| Crystal | Symmetry | System | Method | Remark | Substitutional energy [eV] |
|---|---|---|---|---|---|
| galena (lead sulphide) | - | Se replacing S (Se_S), site fraction 1/16 | GGA-PBEsol | - | 0.1 |
| ordered In0.5Ga0.5Se0.5Te0.5 | No. 1 | Sb replacing Te (Sb_Te) (site 1 of 2), site fraction 1/8 | MACE-MPA-0+D3(BJ) (machine-learned potential) | - | 0.9 |
| SbI3Cl8 | No. 2 | O replacing Cl (O_Cl) (site 2 of 4), site fraction 1/24 | PBE+D3 | doubtful: it includes the strain energy of another functional's geometry | 1.2 |
| ordered AlAs0.5P0.5 | No. 156 | In replacing Al (In_Al) (site 5 of 6), site fraction 1/18 | r²SCAN | doubtful: it includes the strain energy of another functional's geometry | 0.7 |
| ordered CdS0.5Se0.5 | No. 6 | Bi replacing Se (Bi_Se) (site 2 of 4), site fraction 1/8 | GGA-PBE | - | 2.5 |
| Al2InP2As | No. 156 | Si replacing As (Si_As), site fraction 1/9 | r²SCAN+D3(BJ)-ATM | - | 2.4 |
| AlTaTiC | No. 164 | Si replacing Al (Si_Al), site fraction 1/8 | PET-OMat-S (machine-learned potential) | - | -0.1 |
| MAX-phase Ti2CGe | - | Zr replacing Ti (Zr_Ti), site fraction 1/16 | GGA-PBE | - | 0.3 |